DFT results

[optB88-vdW] D03 Mg3Y: V/N = 24.1 Å³/atom
[r²SCAN+rVV10] manganese disilicide (space group P6_222, No. 180): DOS near EF (about ±0.2 eV) = 0.271 states/eV per atom, spin polarization near the Fermi level = 99.95 %, maximum local spin moment = 1.191 μB